First-principles data

short-circuited Hf(0001)/Pca2_1-Hf₀.₅Zr₀.₅O₂(001)/Hf(0001) heterostructure, 8 cation planes thick, ordered alloy, hcp Hf strained to fit the film, abrupt single-domain model, polarization counted from cubic fluorite by HSE06 band edges on the r2SCAN+rVV10 line-up (remark: this method missed its lab check; the electrode is strained by up to 5.1%) => Φ_n (P pointing away from the interface) 1.40 eV, electron barrier height for polarization directed toward the interface 1.79 eV, hole injection barrier at the electrode from which the polarization points away 4.38 eV, Φ_p (P pointing toward the interface) 3.99 eV
short-circuited Ru(0001)/Pca2_1-Hf₀.₅Zr₀.₅O₂(111)/Ru(0001) heterostructure, 6 cation planes thick, ordered alloy, hcp Ru strained to fit the film, abrupt single-domain model, polarization counted from cubic fluorite, with 1/2 H added for each outermost cation at its top interface, polarized away from the top interface by TASK on r2SCAN+rVV10 geometries (remark: the same calculation in HSE06 missed its lab check) => Φ_n (P pointing away from the interface) 2.30 eV, electron barrier height for polarization directed toward the interface 2.41 eV, hole injection barrier at the electrode from which the polarization points away 3.00 eV, Φ_p (P pointing toward the interface) 2.90 eV
short-circuited metal-ferroelectric-metal capacitor of P4mm KNbO₃(001) with VO₂-terminated SrVO₃(001) as the metal, 17 cation planes thick, ending in KO, cubic perovskite SrVO3 strained to fit the film, abrupt single-domain model by LDA on r2SCAN+rVV10 geometries (remark: the same calculation in HSE06 missed its lab check; sensitive to the k-mesh; sensitive to spin; carriers spilled into the film in r2SCAN+rVV10, so barriers and fields reflect a pinned band edge, not the interface) => Φ_n (P pointing away from the interface) -0.04 eV, electron barrier height for polarization directed toward the interface -0.22 eV, hole injection barrier at the electrode from which the polarization points away 1.57 eV, Φ_p (P pointing toward the interface) 1.74 eV
Pt(001)/P4mm-PbTiO₃(001)/Pt(001) junction in short circuit, 17 cation planes thick, ending in TiO2, fcc Pt strained to fit the film, abrupt single-domain model by RPBE on r2SCAN+rVV10 geometries (remark: the same calculation in HSE06 missed its lab check; a band edge may be pinned at the Fermi level) => Φ_n (P pointing away from the interface) 0.68 eV, electron barrier height for polarization directed toward the interface 0.20 eV, hole injection barrier at the electrode from which the polarization points away 1.08 eV, Φ_p (P pointing toward the interface) 1.56 eV
ZrN/Al₀.₆₇Sc₀.₃₃N/ZrN stack in short circuit ((0001)-oriented wurtzite film, Zr-terminated (111) electrodes), 8 cation planes thick, ordered alloy with zigzag chains of the rarer cation, rock-salt ZrN strained to fit the film, abrupt single-domain model by PBEsol in Quantum ESPRESSO on r2SCAN+rVV10 geometries (remark: the same calculation in HSE06 missed its lab check; a band edge may be pinned at the Fermi level) => Φ_n (P pointing away from the interface) 0.62 eV, electron barrier height for polarization directed toward the interface 0.23 eV, hole injection barrier at the electrode from which the polarization points away 2.11 eV, Φ_p (P pointing toward the interface) 2.50 eV
Rh(001)/P4mm-PbTiO₃(001)/Rh(001) junction in short circuit, 17 cation planes thick, ending in TiO2, fcc Rh strained to fit the film, abrupt single-domain model by r2SCAN+rVV10 (remark: the same calculation in HSE06 missed its lab check; carriers spilled into the film in r2SCAN+rVV10, so barriers and fields reflect a pinned band edge, not the interface) => Φ_n (P pointing away from the interface) 0.67 eV, electron barrier height for polarization directed toward the interface -0.36 eV, hole injection barrier at the electrode from which the polarization points away 1.32 eV, Φ_p (P pointing toward the interface) 2.35 eV
wurtzite-phase Ga₀.₆₇Sc₀.₃₃N(0001) layer between two aluminum (111) contacts held at the same potential, 8 cation planes thick, ordered alloy with zigzag chains of the rarer cation, fcc Al strained to fit the film, single domain by RPBE on r2SCAN+rVV10 geometries (remark: the same calculation in HSE06 missed its lab check; an electrode reconstructed; an interface reacted) => Φ_n (P pointing away from the interface) 1.05 eV, electron barrier height for polarization directed toward the interface 1.29 eV, hole injection barrier at the electrode from which the polarization points away 2.13 eV, Φ_p (P pointing toward the interface) 1.88 eV
RuO₂/GaN/RuO₂ stack in short circuit ((0001)-oriented wurtzite film, O-terminated (101) electrodes), 8 cation planes thick, rutile RuO2 strained to fit the film, single domain by PBEsol on r2SCAN+rVV10 geometries (remark: the same calculation in HSE06 missed its lab check; the electrode is strained by up to 5.2%; an electrode reconstructed; an interface reacted; in GaN, electron barriers came out too high and hole barriers too low) => Φ_n (P pointing away from the interface) 1.33 eV, electron barrier height for polarization directed toward the interface 0.61 eV, hole injection barrier at the electrode from which the polarization points away 0.61 eV, Φ_p (P pointing toward the interface) 1.33 eV
a shorted capacitor of polar (Pca21) Hf0.5Zr0.5O2 (001) between W(110) electrodes, 8 cation planes thick, ordered alloy, bcc W strained to fit the film, abrupt single-domain model, polarization counted from cubic fluorite, with Y in place of all the outermost cations and 1/2 O removed for each outermost cation at its top interface, polarized toward the top interface by TASK on r2SCAN+rVV10 geometries (remark: the same calculation in HSE06 missed its lab check) => Φ_n (P pointing away from the interface) 1.72 eV, electron barrier height for polarization directed toward the interface 1.23 eV, hole injection barrier at the electrode from which the polarization points away 3.60 eV, Φ_p (P pointing toward the interface) 4.09 eV
wurtzite-phase GaN(0001) layer between two platinum (111) contacts held at the same potential, 8 cation planes thick, fcc Pt strained to fit the film, abrupt single-domain model by r2SCAN+rVV10 (remark: the same calculation in HSE06 missed its lab check; in GaN, electron barriers came out too high and hole barriers too low) => Φ_n (P pointing away from the interface) 1.41 eV, electron barrier height for polarization directed toward the interface 1.52 eV, hole injection barrier at the electrode from which the polarization points away 0.91 eV, Φ_p (P pointing toward the interface) 0.80 eV
CoSi₂(001)/Pca2_1-HfO₂(001)/CoSi₂(001) junction in short circuit with Co termination of both electrodes, 8 cation planes thick, fluorite-type CoSi2 strained to fit the film, abrupt single-domain model, polarization counted from cubic fluorite by HSE06 band edges on the r2SCAN+rVV10 line-up (remark: this method missed its lab check; the electrode is strained by up to 5.6%) => Φ_n (P pointing away from the interface) 2.34 eV, electron barrier height for polarization directed toward the interface 3.59 eV, hole injection barrier at the electrode from which the polarization points away 3.87 eV, Φ_p (P pointing toward the interface) 2.61 eV
slab of hexagonal wurtzite Al₀.₆₇Sc₀.₃₃N(0001) in contact on both sides with the Ti-terminated surface of short-circuited TiB₂(0001) electrodes, 8 cation planes thick, ordered alloy with zigzag chains of the rarer cation, AlB2-type TiB2 strained to fit the film, abrupt single-domain model by PBEsol in Quantum ESPRESSO on r2SCAN+rVV10 geometries (remark: the same calculation in HSE06 missed its lab check; the electrode is strained by up to 6.8%; sensitive to spin) => Φ_n (P pointing away from the interface) 0.42 eV, electron barrier height for polarization directed toward the interface 1.45 eV, hole injection barrier at the electrode from which the polarization points away 2.52 eV, Φ_p (P pointing toward the interface) 1.49 eV